{"formula": "NiIr8", "sg": "I4/mmm", "xc": "r2SCAN", "intrinsic resistivity at 300 K [μΩ cm]": 15.0}